Compound  Case  Theory  Remark  Closest barium–oxygen distance, charge state +4 [angstrom]  off-centre displacement of the Ba atom at charge +4 [angstrom]  Closest barium–oxygen distance, charge state +1 [angstrom]  off-centre displacement of the Ba atom at charge +1 [angstrom]  Closest barium–oxygen distance, charge state -2 [angstrom]  off-centre displacement of the Ba atom at charge -2 [angstrom]
polar orthorhombic ZrO<sub>2</sub>  point defect Ba<sub>Zr</sub>  HSE06 hybrid DFT  this charge state isn't settled  2.46  0.43  2.46  0.40  2.33  0.17